First-principles data

Within r2SCAN on r2SCAN+rVV10 geometries, the reaction B-C + H2 → B-H + H-C of one molecule with one B-C bond in SiBCN (amorphous, 8 at% H, model formula Si28B24N54C8H10) (lowest value found among bonds of this type) (remark: the same calculation in r2SCAN+rVV10 missed its lab check on reaction energies; the glass is a bond-switching model; this glass's gap and easiest reactions may be those of defects; the attacked bond doesn't fully break) is found to have a reaction energy ΔE referenced to the isolated molecule and the bare glass, negative if favorable of -1.16 eV.
the reaction SiCl2* → SiCl* + Cl* on Ni/Si-terminated NiSi(111) precovered with 13.0 Si per nm² (1.16 nm² cell) was studied in optB88-vdW//rev-vdW-DF2 (remark: not checked against measurements), where its surface reaction energy ΔE, each adsorbate in its own cell equals -0.20 eV.